First-principles data

Within HSE06 (relaxed in HSE06), molecular H$_{2}$ trapped interstitially in an amorphous In/Ga/Zn oxide, In:Ga:Zn = 3:2:1 (Fermi level at the CBM, referenced to gas-phase H$_{2}$) (remark: a learned potential made the glass; not checked against measurements) is found to have a σ(E$_{form}$) over void-adjacent sites (intact H$_{2}$, q = 0) of 0.12 eV.

An H atom (of a hydroxyl; nearest O at 0.977 and 2.25 Å; its O has In at 2.17 Å (which has 5 O), In at 2.24 Å (6 O), In at 2.33 Å (6 O)) at interstitial H (charge +1; as a hydroxyl; nearest metals In at 2.5 Å, In at 2.6 Å, In at 2.8 Å, Ga at 3.1 Å and In at 3.1 Å) in amorphous multicomponent oxide with In, Ga and Zn cations in a mole ratio of 4:1:1 was studied in LAK on r2SCAN geometries (remark: such values missed their lab check, which had only other elements; a learned potential made the glass), where its ²H C_Q equals 0.265 MHz and its EFG tensor asymmetry equals 0.04.

germanium (Ge) [Fd$\bar{3}$m, no. 227] (uniaxial strain ⊥ (100), zero transverse strain) was studied in r2SCAN meta-GGA (remark: on a k-mesh that may miss the band edges), where its calculated E$_{g}$ at 15% strain in tension equals 0.00 eV, its calculated E$_{g}$ at 18% strain in tension equals 0.00 eV, its calculated E$_{g}$ at 21% strain in tension equals 0.00 eV, its calculated E$_{g}$ at 24% strain in tension equals 0.00 eV, its calculated E$_{g}$ at 27% strain in tension equals 0.00 eV and its calculated E$_{g}$ at 30% strain in tension equals 0.00 eV.

Within HISS, oxygen vacancy (V_O) close to the interface between amorphous SiO$_{2}$ and amorphous InGaZnO$_{4}$ (site with 2 In and 2 Zn neighbors in amorphous InGaZnO$_{4}$, 6.3 Å away from interface 2) (remark: one site in one model; shallow levels aren't counted; a lower structure may be missing) is found to have a stable charge q between the valence and conduction band edges of a-InGaZnO$_{4}$ of 2 e.

Within ωB97X-D3(BJ), gaseous AuF3⁻ (doublet, anion of: gold trifluoride) is found to have a zero-point energy of 0.120 eV.

Mn$_{\mathrm{Ni}}$ in nickel monosilicide (NiSi) [Pnma, no. 62] was studied in r2SCAN meta-GGA (remark: not checked against measurements), where its defect formation energy of dissolved Mn, chemical potentials fixed by bulk Mn and bulk Ni equals 0.66 eV.

Within ωB97M-V/SMD//B3LYP-D4 with no outer waters and a literature proton hydration energy, the acid ionization C$_{2}$H$_{6}$NO$_{2}$⁺(aq) ⇌ H⁺(aq) + C$_{2}$H$_{5}$NO$_{2}$(aq) (ligand, in any protonation state: acetohydroxamate) (remark: this method missed its lab check; the method's mean absolute error on like measurements is 3.0 log units) is found to have an acid dissociation exponent at 25 °C of -6.3 and a standard Gibbs free energy of reaction at 25 °C of -36.0 kJ/mol.

The band of the Si-O stretch of OH bonded to Hf and Si (mixed with the motion of the slab's own bonds; one mode per cell) at the reacting site after the step O-HfCl3* + H2S → O-HfCl2(SH)* + HCl (earlier: HfCl4 binds at O-H and loses Cl as HCl) on hydroxylated (101) face of α-cristobalite SiO$_{2}$ with 4.9 OH nm⁻² present as single silanols (simulation cell of 1.6 nm²) was studied in rev-vdW-DF2 (remark: the product may have lower forms), where its mean bond length ⟨r⟩ of the stretching bonds equals 1.690 Å.